First-principles data

1. W2Re2S5Te3 (P3m1): SCAN+rVV10 density of states within about 0.4 eV of the Fermi level 0.334 states/eV per atom
2. In4GaAs3Sb2 (Imm2, No. 44): r2SCAN formation energy -0.06 eV per atom
3. Rb2CsNbO4 (I-42m, No. 121), +3% shear deformation between [001] and [100]: M06-SX computed band gap 5.03 eV
4. Ag2Au6InSb (C2, No. 5): PBEsol density of states within about 0.2 eV of the Fermi level 0.266 states/eV per atom
5. ZrPdSb (Pnma, No. 62): MS-PBEl density of states within about 0.4 eV of the Fermi level 0.476 states/eV per atom
6. Ti2Mo2C3 (R-3m, No. 166): PBEsol volume 11.2 Å³ per atom
7. Zr5W3 (P4/mmm, No. 123), keeping the Ta5W3 lattice: MN15-L density of states within about 0.2 eV of the Fermi level 1.337 states/eV per atom
8. AuCu2GeTe4 (I-42m): PET-MAD-S 1.6 (machine-learned potential) elastic constant C44 30.06 GPa, Poisson's ratio (Hill average) 0.341, longitudinal speed of sound in a polycrystal 3.473 km/s, transverse speed of sound in a polycrystal 1.707 km/s, elastic Debye temperature 189.1 K
9. Mg3Zn2CdSe3Te3 (Cm): HSE12s computed band gap 2.30 eV
10. Sc5Pt4Sn (P4/mmm, No. 123), under uniaxial strain of +1.6% in the [100] direction: vdW-DF-cx density of states within about 0.2 eV of the Fermi level 0.653 states/eV per atom
11. Ni2GeS4 (Fd-3m): LDA formation energy -0.45 eV per atom
12. NbWSe4 (Pm, No. 6): GFN1-xTB (tight binding) lowest optical phonon at the zone centre (negative if imaginary) 90.51 cm⁻¹
13. V5Al2C3 (R-3m), +3% shear strain between [1-100] and [11-20]: HSE06 computed band gap 0.00 eV
14. NaSnCl3 (Pm): HSE06 volume 33.6 Å³ per atom
15. Y2NiZn3 (Pmm2, No. 25), keeping the La2NiZn3 lattice: rMS-RPBEl density of states within about 0.2 eV of the Fermi level 0.773 states/eV per atom
16. Mg2Al2Se5 (P-3m1), at 3 GPa: LDA electron effective mass 0.18 electron masses